First-principles data

Y$_{5}$Ru$_{2}$ in C2/c, dilute Ca solute
functional: r2SCAN
remark: it replaces Y; with a chemical potential of -0.26 eV for the replaced atom
heat of solution from its element: 0.30 eV

Mg$_{5}$Pd$_{6}$Si in Cmmm, (001) slab, half a layer of Mg termination above 3 Pd
functional: r2SCAN
outer atoms move out from slab middle (Mg): -0.16 Å

linnaeite (tricobalt tetrasulfide), (311) slab, Co termination above 3 S and, on the other side, 3 S termination above S
functional: r2SCAN
mean surface energy: 1.09 J/m²
mean tensile surface stress averaged over directions: 0.1 N/m

Cd$_{3}$BeSe$_{4}$ in P-43m, $\mathrm{Se_{i}}$, under the most favorable growth conditions for the defect
functional: r²SCAN+rVV10 with HSE06 band edges
formation energy with Fermi level at valence band top (charge +2): 1.47 eV
formation energy with Fermi level at valence band top (charge +1): 0.97 eV
formation energy with Fermi level at valence band top (charge 0): 1.42 eV
formation energy with Fermi level at valence band top (charge -2): 4.86 eV

La3Mg4Zn4 in Immm, (100) surface, ending in La3Mg4Zn4 over La3Mg4Zn4
functional: r2SCAN
tensile surface stress averaged over directions: 0.3 N/m

Mn$_{2}$TiS$_{6}$ in P-3m1, (0001) slab, S termination above Ti, from the bulk band edges
functional: HSE06
electron affinity: 5.58 eV

InGaAlSb$_{3}$ in Imm2, $\mathrm{H_{i}}$, under the most favorable growth conditions for the defect
functional: r²SCAN+rVV10 with HSE06 band edges
formation energy with Fermi level in mid gap: 1.79 eV

SnGeO$_{4}$ in I4$_{1}$md, $\mathrm{Sb_{Ge}}$
functional: HSE06
transition level above valence band (+1/0): 3.04 eV
transition level below conduction band (+1/0): 0.01 eV

KLi2BO3 in Pnma, (100) surface, ending in K over O
functional: r2SCAN
surface energy: 0.68 J/m2

Zn$_{2}$TiO$_{4}$ (zinc orthotitanate) in P4$_{3}$22, $\mathrm{Cl_{O}}$, crystallographic site 8d, x/a = 0.02, y/b = 0.26, z/c = 0.25
functional: r²SCAN with HSE06 band edges
remark: further charges may be stable
zero phonon line (hole capture at charge 0): 3.53 eV
relaxation energy (hole capture at charge 0): 0.83 eV
mean phonon energy (hole capture at charge 0): 66 meV
lower bound on the Huang Rhys factor (hole capture at charge 0): 12.7
classical barrier to nonradiative capture (hole capture at charge 0): 2.18 eV
emission peak if radiative (hole capture at charge 0): 2.70 eV

T2-MgAl2C2 in P-3m1, interstitial Al, in the growth that favours it most
functional: r²SCAN with HSE06 band edges
remark: further charges may be stable
formation energy with Fermi level in mid gap: 5.52 eV

KCuZrS$_{3}$ in Cmcm, $\mathrm{V_{Cu}}$, under the most favorable growth conditions for the defect
functional: r²SCAN with HSE06 band edges
formation energy with Fermi level at valence band top (charge +1): 0.95 eV
formation energy with Fermi level at valence band top (charge 0): 0.71 eV
formation energy with Fermi level at valence band top (charge -1): 0.72 eV

Cu2O in Pn-3m, Si migration by the interstitial mechanism, cuprite, charge 0
functional: r2SCAN
remark: The search reached its limit of time before it had tried every likely hop, so a lower path is likelier than usual; The lowest form's or the saddle's largest moves, in the smaller cell and then in HSE06, add up to over 0.8 Å, so HSE06's value is less sure
migration barrier (in all three dimensions): 2.46 eV

LaZnSbO in P4/nmm, (101) slab, La termination above ZnO
functional: r2SCAN
filled surface states above valence top: 0.17 eV
tensile surface stress averaged over directions: 0.2 N/m

La$_{2}$NiO$_{4}$ in Cmce, (110) slab, half a layer of Ni termination above La
functional: r²SCAN+U
empty surface states below conduction bottom: 0.60 eV
tensile surface stress averaged over directions: 0.1 N/m

Zr$_{3}$Al$_{4}$C$_{6}$ in R-3m, (0001) slab, Al termination above C
functional: r2SCAN
outer atoms move out from slab middle (Al): -0.10 Å